DFT results

When Ni5AlIn2 (Cmmm, No. 65) is calculated with r2SCAN, the average distance between In and its 12 nearest neighbours is 2.672 Å. When Ni8InAu3Zn4 (Immm, No. 71) is calculated with r2SCAN, the average distance between In and its 12 nearest neighbours is 2.649 Å.